Relaxed structures from a DFT study of interstitial Ru in Ga3AlP4 (P-43m)

They can include metastable forms and reference structures, such as a clean host or a free molecule. Learned potentials proposed many of the starting structures, and made any amorphous part.

A periodic cell (Al6Ga18P24Ru, charge +2), relaxed in r2SCAN:
49
Lattice="-5.4595 -5.4595 5.4595 -5.4595 5.4595 5.4595 -5.4595 0 -10.9189" pbc="T T T"
P -6.794 -1.347 -9.543
P -6.804 1.386 -6.825
Ga -8.307 -2.601 -5.596
Al -5.45 0.019 -5.46
Ga -8.201 2.768 -5.495
P -9.489 -4.09 -4.114
P -6.805 -1.408 -4.115
P -12.257 -1.347 -4.098
P -9.538 1.381 -4.107
Ga -8.172 0.008 -2.76
Ga -2.682 0.046 -2.752
Ga -10.898 -2.722 -2.746
Ga -10.909 2.728 -2.732
Ga -5.312 -2.6 -2.628
P -9.497 -1.388 -1.428
P -6.816 1.381 -1.4
P -4.01 -1.274 -1.313
P -12.3 1.376 -1.321
P -9.593 4.056 -1.319
Al -10.828 -0.072 -0.108
Ga -8.173 -2.728 -0.035
Al -16.341 -0.014 -0.025
Al -5.458 0.046 0.001
Ga -8.176 2.728 -0.013
P -9.539 -4.078 1.347
P -12.267 -1.294 1.347
P -6.829 -1.349 1.324
Ru -12.269 1.378 1.349
P -4.077 1.397 1.348
P -6.822 4.106 1.341
P -9.601 1.37 1.357
Ga -10.88 -2.694 2.732
Ga -5.475 -2.72 2.689
Ga -8.203 -0.023 2.728
Ga -2.705 0.045 2.701
Ga -5.462 2.73 2.702
Ga -13.732 -0.102 2.826
P -4.153 -1.275 4.013
P -12.236 1.374 4.03
P -6.782 -4.073 4.097
P -9.522 -1.373 4.096
P -6.846 1.388 4.059
P -4.107 4.087 4.065
Al -10.875 -0.017 5.436
Al -5.482 0.049 5.448
Ga -8.156 -2.721 5.455
Ga -8.151 2.74 5.472
P -9.54 1.384 6.814
Ga -8.209 -0.023 8.187

A periodic cell (Al6Ga18P24Ru, charge +4, atomic moments summing to 1.4 μB), relaxed in r2SCAN:
49
Lattice="-5.4595 -5.4595 5.4595 -5.4595 5.4595 5.4595 -5.4595 0 -10.9189" pbc="T T T"
Ga -8.147 0.05 -8.223
P -6.801 1.387 -6.832
Ga -8.287 -2.555 -5.617
Al -5.447 0.042 -5.456
Ga -8.208 2.763 -5.509
P -9.458 -4.081 -4.129
P -6.815 -1.392 -4.107
P -12.252 -1.348 -4.098
P -9.538 1.381 -4.113
P -12.252 4.11 -4.08
Ga -8.182 0.028 -2.755
Ga -2.675 0.045 -2.755
Ga -10.891 -2.71 -2.746
Ga -10.902 2.728 -2.743
Ga -5.309 -2.556 -2.628
P -9.484 -1.39 -1.435
P -6.819 1.383 -1.399
P -3.992 -1.256 -1.292
P -12.317 1.378 -1.315
P -9.62 4.045 -1.299
Al -10.841 -0.099 -0.112
Ga -8.176 -2.716 -0.029
Al -16.33 -0.032 -0.031
Al -5.469 0.051 -0.001
Ga -8.175 2.728 -0.017
P -6.832 -1.347 1.329
P -4.076 1.401 1.349
P -6.832 4.103 1.34
P -9.529 -4.08 1.353
P -12.273 -1.316 1.356
Ru -12.291 1.369 1.372
P -9.631 1.371 1.372
Ga -10.866 -2.702 2.741
Ga -5.469 -2.728 2.686
Ga -8.208 -0.037 2.733
Ga -5.473 2.723 2.693
Ga -13.727 -0.149 2.841
P -4.171 -1.256 3.989
P -12.225 1.384 4.017
P -6.773 -4.073 4.106
P -9.522 -1.387 4.106
P -6.856 1.39 4.053
P -4.107 4.071 4.054
Al -10.869 -0.03 5.439
Al -5.482 0.055 5.447
Ga -8.137 -2.725 5.455
Ga -8.154 2.733 5.471
P -9.539 1.385 6.815
Ga -8.218 -0.039 8.179

A periodic cell (Al6Ga18P24Ru, atomic moments summing to 1.7 μB), relaxed in r2SCAN:
49
Lattice="-5.4595 -5.4595 5.4595 -5.4595 5.4595 5.4595 -5.4595 0 -10.9189" pbc="T T T"
P -6.823 1.368 -6.831
Ga -8.265 -2.651 -5.532
Al -5.464 0.018 -5.452
Ga -8.193 2.727 -5.465
P -9.566 -4.105 -4.104
P -6.819 -1.339 -4.101
P -9.561 1.367 -4.096
P -12.281 4.091 -4.095
Ga -10.924 -2.739 -2.749
Ga -5.383 -2.648 -2.657
Ga -8.18 0.011 -2.742
Ga -2.705 0.015 -2.748
Ga -10.934 2.713 -2.727
Ga -5.456 2.728 -2.729
P -9.52 -1.399 -1.408
P -12.289 1.349 -1.364
P -6.825 1.368 -1.362
P -4.051 -1.319 -1.328
P -9.588 4.057 -1.325
Al -10.857 -0.07 -0.068
Ga -8.177 -2.741 -0.007
Al -5.47 0.017 0.012
Ga -8.185 2.714 0.018
P -9.545 -4.091 1.364
P -12.275 -1.375 1.353
P -6.825 -1.364 1.358
P -9.56 1.347 1.362
Ru -12.272 1.35 1.36
P -4.093 1.373 1.362
P -6.815 4.09 1.365
Ga -5.469 -2.736 2.708
Ga -8.198 -0.01 2.732
Ga -2.714 0.017 2.71
Ga -5.462 2.723 2.732
Ga -13.72 -0.083 2.801
P -6.814 -4.091 4.089
P -9.548 -1.375 4.097
P -4.131 -1.319 4.051
P -12.271 1.355 4.105
P -6.834 1.367 4.094
P -4.103 4.084 4.092
Ga -8.185 -2.735 5.453
Al -10.909 -0.011 5.454
Al -5.477 0.016 5.467
Ga -8.18 2.72 5.475
Al -5.455 5.451 5.451
P -6.828 -1.366 6.816
P -9.553 1.361 6.826
Ga -8.197 -0.016 8.195

A periodic cell (Al6Ga18P24Ru, charge -2), relaxed in r2SCAN:
49
Lattice="-5.4595 -5.4595 5.4595 -5.4595 5.4595 5.4595 -5.4595 0 -10.9189" pbc="T T T"
Ga -8.168 -0.013 -8.188
P -9.539 -1.374 -6.82
P -6.846 1.38 -6.806
Ga -8.187 -2.786 -5.458
Al -10.901 -0.005 -5.452
Al -5.467 -0.005 -5.474
Ga -8.184 2.786 -5.46
P -6.83 -1.372 -4.106
P -12.289 -1.339 -4.077
P -4.075 1.335 -4.102
P -9.536 1.386 -4.115
P -9.639 -4.029 -4.027
Ga -10.904 2.776 -2.781
Ga -10.941 -2.678 -2.669
Ga -5.459 -2.723 -2.739
Ga -13.659 0.011 -2.693
Ga -8.207 -0.01 -2.745
Ga -2.696 -0.008 -2.737
Ga -5.44 2.662 -2.685
P -4.077 -1.371 -1.378
P -12.207 1.414 -1.435
P -9.542 4.12 -1.391
P -9.564 -1.321 -1.325
P -6.843 1.322 -1.337
Ga -8.196 -2.729 -0.014
Al -16.295 0.019 -0.019
Ru -13.642 -0.013 0.021
Al -10.993 0.013 0.017
Al -5.455 -0.033 -0.003
Ga -8.217 2.735 -0.02
P -1.345 -1.325 1.317
P -4.071 1.329 1.331
P -6.824 4.079 1.335
P -12.189 -1.426 1.444
P -6.834 -1.371 1.372
P -9.57 1.367 1.356
Ga -5.457 -2.723 2.737
Ga -13.634 0.012 2.678
Ga -8.216 -0.005 2.727
Ga -5.471 2.667 2.687
P -4.172 4.046 4.012
P -6.803 -4.097 4.098
P -9.544 -1.377 4.116
P -6.837 1.334 4.098
P -12.28 1.37 4.081
Ga -8.154 -2.724 5.471
Al -10.917 0.008 5.455
Ga -8.177 2.731 5.468
P -9.558 1.374 6.829

A periodic cell (Al6Ga18P24Ru, charge -1, atomic moments summing to 0.9 μB), relaxed in r2SCAN with forces of up to 0.11 eV/Å left:
49
Lattice="-5.4595 -5.4595 5.4595 -5.4595 5.4595 5.4595 -5.4595 0 -10.9189" pbc="T T T"
Ga -8.167 -0.009 -8.194
P -6.832 1.374 -6.815
Ga -8.184 -2.729 -5.462
Al -10.906 0 -5.458
Al -5.464 -0.002 -5.465
Ga -8.188 2.751 -5.464
P -12.28 -1.35 -4.089
P -6.823 -1.364 -4.093
P -4.07 1.337 -4.104
P -9.544 1.377 -4.106
P -9.604 -4.04 -4.039
Ga -10.902 2.772 -2.781
Ga -10.936 -2.684 -2.677
Ga -8.207 -0.008 -2.733
Ga -2.699 -0.01 -2.732
Ga -5.431 2.655 -2.692
P -6.811 -4.081 -1.369
P -4.081 -1.368 -1.374
P -12.232 1.413 -1.426
P -9.553 4.108 -1.379
P -9.57 -1.329 -1.325
P -6.84 1.328 -1.342
Ga -8.195 -2.724 -0.009
Al -16.309 0.013 -0.025
Ru -13.641 0.007 0.011
Al -10.981 0.013 0.025
Al -5.456 -0.028 -0.002
Ga -8.205 2.732 -0.013
P -1.343 -1.331 1.321
P -4.074 1.332 1.337
P -6.823 4.083 1.342
P -12.223 -1.418 1.447
P -6.832 -1.369 1.37
P -9.564 1.367 1.357
Ga -5.465 -2.725 2.736
Ga -13.625 0.006 2.732
Ga -8.213 -0.008 2.724
Ga -10.909 2.736 2.721
Ga -5.484 2.66 2.688
P -4.148 4.045 4.009
P -6.807 -4.098 4.099
P -9.55 -1.376 4.107
P -4.088 -1.365 4.088
P -6.842 1.336 4.099
Ga -8.168 -2.729 5.463
Al -10.915 0.001 5.456
Ga -8.178 2.734 5.463
P -9.563 1.38 6.824
Ga -8.206 0.004 8.18

A periodic cell (Al6Ga18P24Ru, charge +1, atomic moments summing to 0.9 μB), relaxed in r2SCAN:
49
Lattice="-5.4595 -5.4595 5.4595 -5.4595 5.4595 5.4595 -5.4595 0 -10.9189" pbc="T T T"
P -6.815 -1.364 -9.525
P -6.833 1.382 -6.807
Ga -8.339 -2.651 -5.539
Al -5.462 0.005 -5.461
Ga -8.2 2.775 -5.463
P -9.616 -4.088 -4.101
P -6.806 -1.411 -4.112
P -9.542 1.381 -4.089
Ga -8.163 -0.003 -2.757
Ga -2.687 0.042 -2.771
Ga -10.956 -2.716 -2.734
Ga -10.917 2.719 -2.704
P -9.512 -1.39 -1.427
P -6.786 1.38 -1.415
P -4.006 -1.297 -1.338
P -12.299 1.368 -1.306
P -9.573 4.062 -1.322
Ga -8.159 -2.735 -0.059
Al -10.794 -0.038 -0.071
Al -5.439 0.036 -0.016
Ga -8.124 2.733 -0.02
P -9.535 -4.079 1.326
P -6.804 -1.361 1.311
P -12.265 -1.285 1.347
Ru -12.272 1.375 1.35
P -9.485 1.366 1.337
P -4.078 1.395 1.349
P -6.791 4.12 1.335
Ga -10.875 -2.686 2.704
Ga -5.47 -2.725 2.688
Ga -8.147 -0.009 2.713
Ga -2.722 0.036 2.717
Ga -5.446 2.745 2.711
Ga -13.776 -0.055 2.779
Ga -10.738 2.814 2.775
P -4.154 -1.297 4.041
P -12.233 1.374 4.012
P -6.807 -4.07 4.082
P -9.514 -1.353 4.071
P -6.815 1.39 4.076
P -4.11 4.103 4.092
Ga -8.171 -2.71 5.446
Al -10.877 0.003 5.413
Al -5.481 5.448 5.445
Al -5.477 0.044 5.469
Ga -8.152 2.734 5.474
P -6.832 -1.334 6.828
P -9.543 1.382 6.811
Ga -8.213 0 8.208

A periodic cell (Al6Ga18P24Ru, charge +3, atomic moments summing to 0.8 μB), relaxed in r2SCAN:
49
Lattice="-5.4595 -5.4595 5.4595 -5.4595 5.4595 5.4595 -5.4595 0 -10.9189" pbc="T T T"
P -6.796 -1.351 -9.541
P -6.803 1.387 -6.837
Ga -8.296 -2.564 -5.604
Al -5.449 0.039 -5.46
Ga -8.208 2.763 -5.508
P -9.467 -4.088 -4.116
P -6.813 -1.391 -4.113
P -12.256 -1.341 -4.102
P -9.542 1.38 -4.111
Ga -10.898 -2.708 -2.753
Ga -8.179 0.025 -2.754
Ga -2.676 0.043 -2.743
Ga -10.909 2.732 -2.739
Ga -5.311 -2.571 -2.634
P -9.487 -1.389 -1.435
P -6.815 1.379 -1.392
P -4.004 -1.274 -1.303
P -12.304 1.378 -1.31
P -9.611 4.054 -1.306
Al -10.835 -0.101 -0.103
Ga -8.171 -2.718 -0.029
Al -16.338 -0.028 -0.022
Al -5.456 0.045 0.006
Ga -8.17 2.737 -0.012
P -6.825 -1.351 1.325
P -4.078 1.4 1.348
P -6.824 4.109 1.344
P -9.528 -4.082 1.35
P -12.273 -1.316 1.355
Ru -12.282 1.379 1.359
P -9.618 1.37 1.354
Ga -10.869 -2.703 2.742
Ga -5.479 -2.732 2.688
Ga -8.201 -0.035 2.726
Ga -2.702 0.044 2.695
Ga -5.463 2.73 2.697
Ga -13.726 -0.138 2.832
P -4.167 -1.271 3.999
P -12.237 1.371 4.017
P -6.852 1.391 4.045
P -6.774 -4.072 4.112
P -9.521 -1.376 4.098
P -4.106 4.085 4.06
Al -10.871 -0.027 5.441
Al -5.488 0.054 5.442
Ga -8.15 -2.721 5.461
Ga -8.147 2.734 5.469
P -9.539 1.388 6.812
Ga -8.213 -0.031 8.182

A periodic cell (Al6Ga18P24Ru, charge -1, atomic moments summing to 0.8 μB), relaxed in r2SCAN with forces of up to 0.14 eV/Å left:
49
Lattice="-5.4595 -5.4595 5.4595 -5.4595 5.4595 5.4595 -5.4595 0 -10.9189" pbc="T T T"
Ga -8.189 0.005 -8.166
P -6.834 1.381 -6.813
Ga -8.254 -2.724 -5.474
Al -5.48 0.005 -5.45
Ga -8.231 2.735 -5.468
P -9.59 -4.096 -4.089
P -6.868 -1.367 -4.115
P -9.577 1.345 -4.107
P -12.294 4.059 -4.04
Ga -10.954 -2.724 -2.748
Ga -8.206 0.003 -2.733
Ga -2.824 -0.005 -2.71
Ga -10.948 2.679 -2.709
Ga -5.494 2.738 -2.743
P -6.88 -4.127 -1.358
P -4.23 -1.463 -1.431
P -9.586 -1.362 -1.386
P -6.849 1.384 -1.376
P -9.595 4.085 -1.357
P -12.338 1.342 -1.342
Ru -2.751 0.125 -0.172
Al -5.42 0.039 -0.07
Ga -8.207 -2.707 -0.013
Al -10.955 -0.021 -0.011
Al -0.077 0.015 0.024
Ga -8.204 2.75 0
P -6.838 -1.299 1.297
P -9.564 1.337 1.323
P -9.574 -4.071 1.357
P -12.329 -1.361 1.364
P -4.121 1.401 1.419
P -6.869 4.12 1.386
Ga -5.479 -2.686 2.617
Ga -13.704 -0.009 2.735
Ga -8.211 -0.008 2.718
Ga -10.998 2.639 2.662
Ga -5.516 2.746 2.759
P -6.713 -3.98 4.093
P -9.597 -1.352 4.077
P -4.149 -1.363 4.069
P -6.868 1.359 4.097
P -4.153 4.107 4.123
Ga -8.218 -2.695 5.429
Ga -8.215 2.753 5.433
Al -10.949 0 5.466
Al -5.505 -0.011 5.456
P -6.876 -1.354 6.834
P -9.563 1.369 6.796
Ga -8.25 -0.003 8.202

A periodic cell (Al6Ga18P24Ru, charge -1, atomic moments summing to 0.8 μB), relaxed in r2SCAN:
49
Lattice="-5.4595 -5.4595 5.4595 -5.4595 5.4595 5.4595 -5.4595 0 -10.9189" pbc="T T T"
Ga -8.171 -0.066 -8.203
P -6.812 1.372 -6.81
P -9.549 4.066 -6.816
Ru -8.229 -0.348 -5.584
Ga -8.128 -2.786 -5.427
Al -10.855 -0.056 -5.442
Al -5.488 -0.06 -5.438
Ga -8.175 2.734 -5.435
Al -10.901 5.419 -5.442
P -9.532 -4.131 -4.083
P -12.255 -1.398 -4.088
P -4.091 1.322 -4.091
P -9.527 1.364 -4.052
P -12.258 4.052 -4.083
P -6.704 -1.394 -3.945
Ga -10.896 -2.76 -2.727
Ga -13.624 -0.06 -2.718
Ga -2.748 -0.057 -2.711
Ga -8.162 -0.035 -2.693
Ga -10.909 2.697 -2.689
Ga -5.438 2.685 -2.718
P -9.542 -1.396 -1.351
P -4.084 -1.419 -1.325
P -12.265 1.305 -1.348
P -6.801 1.346 -1.332
P -9.549 4.064 -1.325
Ga -8.194 -2.767 0.006
Al -10.897 -0.042 0.023
Al -5.44 -0.034 0.025
Ga -8.173 2.702 0.026
P -12.256 -1.385 1.401
P -6.813 -1.423 1.355
P -9.512 1.307 1.388
P -4.069 1.341 1.374
P -6.813 4.052 1.399
Ga -5.489 -2.873 2.681
Ga -8.134 -0.052 2.753
Ga -13.652 -0.047 2.753
Ga -10.878 2.612 2.799
Ga -5.444 2.679 2.753
P -4.263 -1.393 3.932
P -6.838 -4.167 4.113
P -9.528 -1.41 4.094
P -12.284 1.292 4.139
P -6.792 1.323 4.129
Ga -8.168 -2.757 5.474
Al -10.901 -0.079 5.471
Ga -8.159 2.689 5.476
P -9.523 1.282 6.807

A periodic cell (Al6Ga18P24Ru, charge -2), relaxed in r2SCAN with forces of up to 0.17 eV/Å left:
49
Lattice="-5.4595 -5.4595 5.4595 -5.4595 5.4595 5.4595 -5.4595 0 -10.9189" pbc="T T T"
P -6.835 1.349 -6.897
P -9.533 -1.391 -6.843
Ga -8.144 -2.757 -5.481
Al -10.885 -0.007 -5.481
Al -5.414 0.077 -5.466
Ga -8.137 2.748 -5.491
P -6.77 -1.362 -4.164
P -9.523 -4.098 -4.104
P -9.513 1.372 -4.146
P -3.976 1.238 -4.014
Ga -10.904 -2.73 -2.755
Ga -8.118 0.008 -2.807
Ga -2.642 -0.07 -2.69
Ga -13.62 0.006 -2.742
Ga -10.881 2.702 -2.744
P -9.499 -1.318 -1.494
P -6.806 -4.068 -1.368
P -4.079 -1.411 -1.371
P -12.235 1.332 -1.376
P -6.793 1.377 -1.41
P -9.572 4.097 -1.358
Ga -8.225 -2.738 -0.001
Al -10.88 -0.098 -0.023
Al -16.326 -0.009 -0.006
Al -5.452 -0.005 -0.049
Ga -8.185 2.712 -0.039
Ru -10.785 -2.75 0.12
P -6.809 -1.37 1.326
P -9.539 1.343 1.326
P -4.07 1.344 1.308
P -6.782 4.053 1.325
P -12.346 -1.296 1.373
Ga -10.879 -2.739 2.67
Ga -5.45 -2.73 2.704
Ga -8.172 -0.004 2.69
Ga -2.709 -0.032 2.687
Ga -10.905 2.716 2.679
Ga -5.419 2.704 2.687
Ga -13.653 0.008 2.777
P -6.774 -4.098 4.106
P -9.538 -1.364 4.054
P -6.792 1.348 4.062
Ga -8.174 -2.718 5.422
Al -10.909 -0.004 5.421
Ga -8.167 2.692 5.441
P -6.815 -1.355 6.793
P -9.544 1.348 6.809
P -6.786 4.059 6.785
P -9.533 -1.372 9.513

A periodic cell (Al6Ga18P24Ru, charge -1, atomic moments summing to 0.8 μB), relaxed in r2SCAN with forces of up to 0.10 eV/Å left:
49
Lattice="-5.4595 -5.4595 5.4595 -5.4595 5.4595 5.4595 -5.4595 0 -10.9189" pbc="T T T"
Ga -8.188 0.011 -8.163
P -6.818 1.384 -6.819
Al -10.915 -5.438 -5.457
Al -5.453 0.01 -5.467
Ga -8.176 2.755 -5.467
Ga -8.279 -2.662 -5.408
Al -10.977 0.046 -5.395
P -9.57 -4.082 -4.068
P -6.807 -1.351 -4.093
P -9.486 1.395 -4.059
P -4.097 1.365 -4.081
Ga -10.934 -2.701 -2.721
Ga -8.127 0.021 -2.703
Ga -2.729 -0.005 -2.734
Ru -11.153 0.154 -2.74
Ga -10.946 2.792 -2.719
P -9.494 -1.366 -1.351
P -14.997 -1.329 -1.369
P -4.106 -1.346 -1.359
P -9.526 4.131 -1.374
P -6.792 1.402 -1.34
P -12.275 1.525 -1.206
Ga -8.178 -2.746 0.008
Al -10.9 0.035 -0.044
Al -5.469 0.005 0.02
Ga -8.193 2.745 -0.001
P -12.255 -1.339 1.342
P -6.828 -1.355 1.381
P -1.377 -1.331 1.359
P -9.53 1.368 1.366
P -4.123 1.353 1.399
P -6.819 4.108 1.357
Ga -10.917 -2.7 2.72
Ga -13.618 0.018 2.712
Ga -8.169 0.029 2.747
Ga -10.904 2.734 2.713
Ga -5.461 2.763 2.748
Ga -5.463 -2.692 2.754
P -6.828 -4.1 4.078
P -9.553 -1.343 4.09
P -4.139 -1.299 4.123
P -12.255 1.371 4.089
P -6.829 1.408 4.119
Ga -8.257 -2.79 5.433
Al -10.908 0.018 5.466
Ga -8.205 2.755 5.474
P -6.853 -1.47 6.717
P -9.566 1.396 6.84
Ga -8.172 0.019 8.141

A periodic cell (Al12Ga36P48Ru, charge +2), relaxed in r2SCAN:
97
Lattice="5.4595 10.9189 5.4595 5.4595 5.4595 -10.9189 -5.4595 10.9189 -5.4595" pbc="T T T"
Ga 2.724 10.919 -13.643
Ga 2.614 16.258 -13.525
P 1.295 14.94 -12.209
Al 5.433 10.95 -10.913
Ga 2.735 13.622 -10.873
Al -0.023 16.381 -10.879
Ga 2.714 19.13 -10.933
Al 5.451 21.87 -10.889
P 4.106 9.542 -9.568
P 4.098 15.021 -9.557
P 6.81 17.741 -9.557
P 1.37 17.752 -9.564
P 4.098 20.469 -9.562
P 1.347 12.266 -9.532
P 6.824 12.271 -9.548
P -1.384 14.998 -9.535
Ga 5.475 8.202 -8.175
Ga 2.759 10.921 -8.203
Ga 8.169 10.9 -8.168
Ga 0.013 13.665 -8.164
Ga 5.461 13.651 -8.181
Ga 2.748 16.403 -8.197
Ga 8.182 16.374 -8.185
Ga 5.457 19.106 -8.185
Ga 2.719 21.827 -8.194
Ga 5.42 24.542 -8.199
P 1.427 9.495 -6.88
P 4.113 6.806 -6.833
P 6.804 9.568 -6.81
P -1.36 12.273 -6.757
P 4.081 12.29 -6.811
P 1.376 15.034 -6.84
P 6.822 15.012 -6.825
P 9.555 17.739 -6.813
P 4.096 17.75 -6.815
P 1.361 20.472 -6.823
P 6.82 20.475 -6.823
P 4.08 23.186 -6.823
Al 0.099 10.824 -5.554
Ga -2.85 13.761 -5.58
Al 0.001 5.46 -5.459
Ga 2.765 8.17 -5.456
Ga 8.187 13.648 -5.465
Ga 2.709 13.672 -5.475
Al 0.009 16.352 -5.469
Al 5.449 16.364 -5.465
Ga 2.72 19.108 -5.457
Ga 8.179 19.101 -5.461
Al 5.45 21.83 -5.458
Al 5.445 10.937 -5.437
P 1.35 6.851 -4.106
P -1.365 9.627 -4.098
P 4.083 9.563 -4.085
P -4.042 12.276 -4.09
Ru -1.367 12.283 -4.097
P 1.298 12.283 -4.099
P 6.827 12.29 -4.094
P -1.373 14.956 -4.094
P 4.079 15.008 -4.086
P 9.556 15.022 -4.099
P 1.349 17.735 -4.1
P 6.816 17.728 -4.107
P 4.085 20.48 -4.083
Ga 2.734 5.498 -2.752
Ga 5.454 19.091 -2.756
Ga 0.016 8.223 -2.712
Ga 5.461 8.194 -2.723
Ga 2.709 10.906 -2.707
Ga 5.46 13.647 -2.729
Ga 2.755 16.42 -2.738
Ga 8.183 16.375 -2.734
Ga -0.022 19.093 -2.746
Ga 2.707 21.82 -2.712
Ga 0.117 13.768 -2.614
P 1.289 4.158 -1.44
P 4.1 6.813 -1.355
P -1.377 6.851 -1.377
P -1.366 12.286 -1.418
P 4.091 12.283 -1.37
P 6.82 15.017 -1.365
P -1.368 17.732 -1.37
P 1.341 20.461 -1.381
P 1.38 9.543 -1.342
P 1.437 15.084 -1.294
P 4.106 17.77 -1.348
Ga 2.744 8.17 0.021
Al 0.009 10.907 -0.014
Al 5.456 10.91 0
Ga 2.754 13.623 0.031
Ga 8.181 13.642 -0.005
Ga 2.711 19.137 -0.018
Al 0.011 21.823 -0.012
P 4.087 9.558 1.366
P 6.827 12.28 1.367
P 4.092 15.024 1.367
P 1.378 17.77 1.375
Ga 5.426 13.619 2.702

A periodic cell (Al12Ga36P48Ru, atomic moments summing to 1.7 μB), relaxed in r2SCAN:
97
Lattice="5.4595 10.9189 5.4595 5.4595 5.4595 -10.9189 -5.4595 10.9189 -5.4595" pbc="T T T"
P 1.345 17.743 -15.016
Ga 2.724 10.921 -13.643
Ga 2.648 16.308 -13.563
P 4.097 17.746 -12.263
P 4.094 23.204 -12.282
P 1.324 14.97 -12.241
Al 5.447 10.929 -10.909
Ga 2.741 13.631 -10.9
Al -0.014 16.384 -10.901
Ga 2.724 19.11 -10.923
Al 5.448 21.85 -10.902
P 4.097 9.551 -9.557
P 1.36 12.281 -9.552
P 1.361 17.747 -9.557
P 6.82 17.74 -9.555
P 4.088 20.475 -9.553
P -1.368 15.009 -9.548
P 4.094 15.016 -9.55
Ga 2.731 5.458 -8.19
Ga 5.464 8.189 -8.185
Ga -2.727 10.919 -8.182
Ga 2.743 10.925 -8.199
Ga 8.186 10.917 -8.187
Ga 0 13.645 -8.176
Ga 5.459 13.645 -8.188
Ga 2.724 16.379 -8.191
Ga 5.456 19.106 -8.192
Ga 2.725 21.839 -8.189
Ga 5.44 24.551 -8.194
P 1.405 9.517 -6.865
P 4.099 6.82 -6.825
P 6.82 9.56 -6.824
P -1.355 12.274 -6.818
P 4.095 12.287 -6.821
P 1.363 15.018 -6.826
P 6.823 15.012 -6.827
P 4.096 17.74 -6.828
P 1.364 20.473 -6.826
P 6.82 20.471 -6.826
P 4.088 23.197 -6.817
Ga 2.725 2.729 -5.456
Ga -2.728 8.201 -5.459
Ga 2.743 8.178 -5.455
Al -5.457 10.914 -5.458
Al 0.066 10.851 -5.524
Al 5.455 10.917 -5.459
Ga 2.718 13.647 -5.461
Ga 8.186 13.645 -5.459
Ga -2.806 13.724 -5.531
Al -0.001 16.371 -5.459
Al 5.459 16.372 -5.465
Ga 2.73 19.105 -5.463
Ga 8.192 19.106 -5.464
Al 5.459 21.832 -5.456
P 1.359 6.829 -4.101
P -1.36 9.563 -4.1
P 4.095 9.554 -4.093
Ru -1.359 12.276 -4.097
P 1.358 12.277 -4.106
P 6.816 12.285 -4.096
P -1.367 15.031 -4.094
P 4.092 15.015 -4.101
P 9.55 15.012 -4.097
P 1.36 17.746 -4.101
P 6.826 17.737 -4.107
P 4.091 20.471 -4.097
Ga 2.739 5.477 -2.743
Ga -0.001 8.199 -2.731
Ga 5.458 8.187 -2.728
Ga 2.723 10.92 -2.733
Ga 5.453 13.648 -2.731
Ga 0.075 13.725 -2.65
Ga 2.747 16.397 -2.742
Ga 0.001 19.107 -2.727
Ga 5.458 19.095 -2.745
P 1.324 4.134 -1.41
P -1.364 6.827 -1.366
P 4.097 6.826 -1.36
P 1.362 9.559 -1.367
P 4.097 12.279 -1.363
P 6.823 15.012 -1.369
P 4.1 17.749 -1.361
P 1.363 20.476 -1.366
P 1.409 15.055 -1.325
Ga 2.725 8.19 -0.002
Al -0.003 10.915 -0.002
Al 5.459 10.912 0.001
Ga 2.744 13.634 0.015
Al 5.462 16.375 -0.003
P 1.363 6.826 1.363
P 4.093 9.55 1.364
P 6.821 12.28 1.362
P 4.091 15.021 1.366
P 1.364 17.75 1.365
Ga 2.728 10.915 2.728
Ga 5.444 13.635 2.716
P 4.094 12.277 4.094

A periodic cell (Al12Ga36P48Ru, charge -2), relaxed in r2SCAN:
97
Lattice="5.4595 10.9189 5.4595 5.4595 5.4595 -10.9189 -5.4595 10.9189 -5.4595" pbc="T T T"
P 1.28 17.821 -14.952
Ga 2.725 10.939 -13.651
Ga 0 13.658 -13.652
P 4.102 12.261 -12.254
P 1.373 15.028 -12.309
P 4.091 23.197 -12.28
Ga 2.747 8.186 -10.921
Al -0.007 10.915 -10.908
Al 5.466 10.89 -10.909
Ga 2.726 13.655 -10.94
Al 0.007 16.386 -10.947
Ga 2.74 19.118 -10.926
P 1.367 12.294 -9.573
P -1.357 15.036 -9.576
P 4.099 15.02 -9.566
P 1.366 17.754 -9.566
P 4.101 20.487 -9.55
P 4.087 9.565 -9.537
Ga 2.742 5.463 -8.196
Ga 0.001 8.198 -8.183
Ga 2.705 10.923 -8.184
Ga 5.46 13.649 -8.191
Ga 0.014 13.672 -8.229
Ga 2.737 16.388 -8.194
Ga 5.469 19.117 -8.187
Ga 2.732 21.848 -8.183
Ga 5.434 8.216 -8.146
Ga -2.724 10.923 -8.143
P -1.292 12.351 -6.888
P 4.075 6.841 -6.806
P 1.337 9.578 -6.814
P 6.817 9.58 -6.8
P 4.091 12.291 -6.821
P 1.374 15.022 -6.843
P 6.829 15.018 -6.827
P 4.105 17.748 -6.828
P 1.365 20.477 -6.822
P 6.827 20.481 -6.822
P 4.096 23.21 -6.816
Ga 2.722 2.737 -5.452
Al -0.011 5.48 -5.458
Ga 2.698 8.205 -5.456
Ga -2.722 8.26 -5.452
Al -5.379 10.919 -5.45
Al -0.081 10.92 -5.458
Ga -2.729 13.595 -5.454
Ga 2.716 13.649 -5.455
Ga 8.208 13.662 -5.45
Al -0.003 16.352 -5.465
Al 5.468 16.381 -5.457
Ga 2.739 19.111 -5.451
Ru -2.725 10.918 -5.434
Al 5.455 10.934 -5.443
P 1.369 6.819 -4.088
P 4.085 9.564 -4.087
P 1.343 12.284 -4.11
P 6.822 12.299 -4.09
P -1.376 15.001 -4.1
P 4.093 15.021 -4.097
P 9.572 15.032 -4.1
P 1.364 17.724 -4.122
P 6.825 17.75 -4.097
P 4.089 20.478 -4.082
P -1.278 9.509 -4.02
Ga -2.729 10.926 -2.782
Ga -0.004 19.08 -2.752
Ga 0.005 2.728 -2.721
Ga 2.731 5.448 -2.735
Ga 0.015 8.149 -2.691
Ga 5.457 8.19 -2.729
Ga 2.712 10.935 -2.732
Ga -0.002 13.649 -2.735
Ga 5.46 13.662 -2.722
Ga -2.725 16.368 -2.724
Ga 2.74 16.399 -2.723
P 1.379 4.085 -1.361
P 4.097 6.818 -1.363
P 1.372 9.554 -1.355
P -1.372 12.289 -1.375
P 4.097 12.29 -1.359
P 1.364 15.025 -1.37
P 6.818 15.034 -1.364
P 4.088 17.771 -1.357
P 1.296 20.439 -1.435
Ga 2.732 8.194 0.002
Al -0.002 10.93 -0.014
Al 5.467 10.926 0.016
Ga 2.732 13.663 0.002
Al 0.016 16.398 0.009
P 1.365 6.819 1.364
P 4.091 9.552 1.36
P 1.368 12.289 1.362
P 6.831 12.289 1.374
P 4.096 15.024 1.371
P 1.374 17.774 1.359
Ga 2.75 10.933 2.74
P 4.12 12.28 4.112
